DFT results

| compound | space group | method | remark | electron effective mass m* [m_e] |
|---|---|---|---|---|
| SrCaCdTeO₆ | Cm | HLE16 | - | 0.50 |
| cuprous aluminum tetrabromide | I4̄ | DFT-PBEsol | - | 0.33 |
| IrSbTe | Pca2₁ | DFT-r2SCAN | - | 0.68 |
| Cu₂SiCl₆ | R3 | rVV10 | - | 0.47 |
| RbTaSI₄ | C2 | DFT (LDA) | - | 0.68 |
| InGaAlAs₃ | Cc | DFT-r2SCAN | - | 0.07 |
| B₂Se₂ClF | Amm2 | r2SCAN+D3(BJ) | doubtful | 0.64 |
| MgAg2SiS4 | I-42m | vdW-DF-C09 | - | 0.22 |
| BiAg₂GaS₄ | I4̄ | MS-B86bl | - | 0.63 |
| AgAuZnGeSe₄ | I4̄ | N12-SX | - | 0.07 |
| Lu₄S₃O₄ | Amm2 | DFT-PBEsol | - | 0.29 |
| In2GaAlSb4 | I-4 | DFT-HSE06 | - | 0.04 |
| CdSiGeO₅ | C2/c | DFT-PBEsol | - | 0.29 |
| BeCdGe2Sb4 | I-4 | AK13 | - | 0.04 |
| Ge₄SF₆ | R3 | DFT (LDA) | - | 0.81 |
| CaPbHfZrO₆ | Cm | DFT-r2SCAN | - | 0.55 |
| MgTiRhIn | F4̄3m | DFT-PBEsol | - | 1.21 |
| CaAsO₂Cl | P2₁/m | PBEsol+D3(BJ) | - | 0.72 |
| LiTiRhPb | F4̄3m | WC | - | 1.01 |
| RbKAuP | P2₁/m | BEEF-vdW | - | 0.41 |
| BaAgBiS₃ | P2₁/m | DFT (LDA) | - | 0.36 |
| Sr₂SnO₂SeS | Cm | r2SCAN+D3(BJ)-ATM | - | 0.33 |
| ZnGeTe₂ | R3m | r2SCAN+rVV10 | - | 0.21 |
| AuTaO₃ | R3̄c | DFT-PBEsol | - | 0.48 |